{"formula": "Bi2Sb2SeTe5", "case": "two-dimensional crystal", "xc": "HSE06 hybrid DFT", "VBM depth below vacuum [eV]": 5.43}
{"formula": "B1 lutetium(III) nitride (001)", "case": "14.1 Å film", "xc": "TPSS", "VBM depth below vacuum [eV]": 3.22}